Computed values

1. surface reaction Ru(acac)2(CO)2* -> Ru(acac)(CO)2* + acac* on the (0001) surface of Ru precovered with 7.5 O per nm², 1.59 nm² cell, acac: acetylacetonate: harmonic transition-state theory on RPBE//rev-vdW-DF2 (remark: any barrier to entering the layer is left out; only an estimate, as no saddle converged; may be too fast, as any rise to the separated fragments isn't counted) decadic logarithm of the reactive sticking coefficient at 300 °C in the absence of blocking by the layer -29.7
2. *HCHO → *CH2 + *O on Mo(110) predosed with bromine to 6.2 atoms nm⁻², periodic surface cell of 1.12 square nanometres: harmonic transition-state theory on r2SCAN+rVV10//rev-vdW-DF2 (remark: the same calculation in rev-vdW-DF2 missed its lab check on clean surfaces' barriers; any barrier to entering the layer is left out) decadic logarithm of the reactive sticking coefficient at 300 °C in the absence of blocking by the layer 0.0